Calculated properties

TiSiC2(100) (space group P-4m2, tetragonal), 4.8 Å film by MS-PBEl (remark: doubtful: it includes the strain energy of another functional's geometry) => γ_surf 2.07 J/m²
Ti6RhCu(100) (space group I4/mmm, tetragonal), 6.4 Å film by DFT (LDA) (remark: doubtful: it includes the strain energy of another functional's geometry) => γ_surf 2.31 J/m²
Ta3TiC3Si (space group Cm), (010) surface, 6.1 Å film by DFT (r2SCAN) => γ_surf 2.66 J/m²
Hf2N(001) (space group Pnnm, orthorhombic), 6.4 Å film by SevenNet-0 (machine-learned potential) => γ_surf 1.73 J/m²
LiNbWO6 (space group P-421m), (100) surface, 7.0 Å film by r²SCAN+rVV10 (remark: doubtful: it includes the strain energy of another functional's geometry) => γ_surf 1.16 J/m²
Rh2Pd3(10-11) (space group R-3m, rhombohedral), 9.4 Å film by DFT-PBEsol => γ_surf 2.25 J/m²
BaSr2Pd(001) (space group Cmcm, orthorhombic), 15.5 Å film by HSE12s (remark: doubtful: it includes the strain energy of another functional's geometry) => γ_surf 0.33 J/m²
Hf3Zr3GaSb2(10-10) (space group P-62m, hexagonal), 19.5 Å film by PET-OMAD-S (machine-learned potential) => γ_surf 1.59 J/m²
Ir2CuO6(100) (space group P4_2/mnm, tetragonal), 4.5 Å film by SOGGA (remark: doubtful: it includes the strain energy of another functional's geometry) => γ_surf 1.65 J/m²
HfTiNiSi2(100) (space group I-4m2, tetragonal), 3.8 Å film by PET-OMat-S+D3(BJ) (machine-learned potential) => γ_surf 2.23 J/m²
Heusler GdPd2In(110), 4.8 Å film by HISS (remark: doubtful: it includes the strain energy of another functional's geometry) => γ_surf 0.88 J/m²
Hg2ZnSe3(11-20) (space group P3m1, trigonal), 4.2 Å film by PBEsol+D3(BJ) (remark: doubtful: it includes the strain energy of another functional's geometry) => γ_surf 0.46 J/m²
La2PtSe (space group P63/mmc), (11-20) surface, 6.2 Å film by vdW-DF2 (remark: doubtful: it includes the strain energy of another functional's geometry) => γ_surf 0.85 J/m²
CaCu2GaGe(100) (space group Imm2, orthorhombic), 12.0 Å film by r²SCAN+SOC (remark: doubtful: it includes the strain energy of another functional's geometry) => γ_surf 1.10 J/m²
BaMgCu2(11-20) (space group P6_3/mmc, hexagonal), 9.0 Å film by DFT (r2SCAN) => γ_surf 0.69 J/m²
Au7Zn2Ga2(010) (space group Imm2, orthorhombic), 6.2 Å film by HISS (remark: doubtful: it includes the strain energy of another functional's geometry) => γ_surf 0.67 J/m²